DFT results

MACE-MPA-0 (machine-learned potential) predicts that HgMgS2 [Pmc21] has a ΔHf of -0.77 eV per atom.
PET-OMAD-S+D3(BJ) (machine-learned potential) predicts that Sc5AuS8 [F-43m] has an average volume per atom of 20.5 Å³/atom.
r2SCAN predicts that Zr3O [R-3c] (remark: doubtful) has an intrinsic resistivity at 300 K of 56.7 μΩ cm.
LDA predicts that CuCrSe2 [R3m] (at 5 GPa) has a calculated energy gap of 0.00 eV.
r2SCAN gives La4AlGa3 [Cm] (+1% biaxial strain in the (001) plane) a cell parameter a of 9.347 Å, a lattice parameter b of 8.622 Å, a cell parameter along the c axis of 6.185 Å, a density of 5.704 g cm⁻³, a mean nearest-neighbour distance of 2.954 Å and a minimum first-shell coordination distance d_min of Ga of 2.634 Å.
r2SCAN predicts that BeMg3SeTe3 [Cm] has an electron effective mass of 0.28 m_0.
vdW-DF-C09 gives SrGeSe2 [Cm] an average volume per atom of 27.6 Å³/atom.
TM gives Ta8SiGe3 [P422] a ΔHf of -0.48 eV per atom.
PET-MAD-S 1.6 (machine-learned potential) gives GaInS2Te [Cc] a compression modulus of 24 GPa.
r2SCAN gives MgCu2SiO4 [C2/m] a total (electronic + ionic) dielectric constant of 9.4.
LDA predicts that ZnAuNb4C2 [P-6m2] has an average DOS within approximately ±0.2 eV of the Fermi level of 0.520 states/eV per atom.
PBEsol+DMFT predicts that PdNbTi2 [Fm-3m] has a highest long-lived on-site d-electron moment in the paramagnetic (PM) phase of 0.227 μB, a max. instantaneous d moment of 1.780 μB and a m*/m_band of 1.171.
Stillinger-Weber (force field) predicts that Zn5Se4Te [R3m] has a Voigt–Reuss–Hill shear modulus of 31.42 GPa, a Hill Young's modulus EH of 82.62 GPa, a stiffness matrix element C11 of 137.7 GPa, a stiffness matrix element C12 of 61.76 GPa, a stiffness matrix element C13 of 44.94 GPa and a stiffness matrix element C33 of 102.8 GPa.
HSE06+D3 predicts that TiBr2 [R3m] (on the lattice of TiCl2) has a mean nearest-neighbour distance of 2.523 Å and a ⟨dNN⟩ (Br site, 3-fold coordination) of 2.524 Å.
PBEsol+DMFT gives IrRh3 [Pm-3m] a highest long-lived on-site d-electron moment in the paramagnetic (PM) phase of 0.114 μB, a max. instantaneous d moment of 1.308 μB and a m*/m_band of 1.148.
HSE06 gives Ti2ZrGeO8 [I-4] an average volume per atom of 9.9 Å³/atom.